| crystal | symmetry | case | method | cost of the cheapest exchange of two atoms by a learned potential [eV] | height of the lowest other order in a small cell by a learned potential [meV per atom] |
|---|---|---|---|---|---|
| AgSiBO4 | #166 | pair: B Si | a learned potential | 1.00 | 14 |